Q: What does PBEsol give for Si:Hf₀.₂₅Zr₀.₇₅O₂ in the antipolar Pbca phase, 3.12 cation% Si (stress-free, one quasi-random Zr24Hf7SiO64 cell) (remark: not checked against measurements)?
A: The energy relative to the polar orthorhombic Pca2_1 phase is 1.3 meV per formula unit.

Q: What does r²SCAN + transition-state theory with a kT/h prefactor give for V_O near the a-SiO₂/β-Ga₂O₃(-201) interface (0.9 Å into the β-Ga2O3 from interface 2, total charge +1, reaction: H in the O vacancy → the vacancy + H on a nearby anion) (remark: one path at one site in one model; the products have a lower arrangement; not checked against measurements)?
A: The base-10 logarithm of the reverse rate constant (s⁻¹) including zero-point energy at 125 °C is 9.2 and the base-10 logarithm of the reverse rate constant (s⁻¹) including zero-point energy at 400 °C is 11.0.

Task: estimate the rev-vdW-DF2 result for the reaction Co(CO)₃(NO)* → Co(CO)₃* + NO* on Co/Si-terminated CoSi(100) precovered with 3.4 CO per nm² (1.17 nm² cell) (remark: this method missed its lab check on clean surfaces' barriers; an adsorbed state may be short-lived; it may split as it lands; the barrier may be too high, as the path starts above the reactants' lowest state).
Answer: activation energy (E_a) relative to the adsorbed reactant state 0.52 eV

Task: estimate the r²SCAN+rVV10 result for a C atom (bonded to 2 H, C and S) of intact adsorbed EtSH on bare (10-10) face of GaN (coverage 1.01 per nm²) (remark: at best metastable, as a reacted form is lower).
Answer: C-H bond distance 1.09 Å, carbon–carbon bond length 1.52 Å, C-S bond distance 1.84 Å and height above the topmost non-hydrogen atom of the adsorbate-free surface 3.0 Å